Simulation summary

orthorhombic magnesium germanium nitride(100) slab, 8.3 Å film | PBE+D3 (remark: doubtful: it includes the strain energy of another functional's geometry) | E<sub>surf</sub> 2.0 J m-2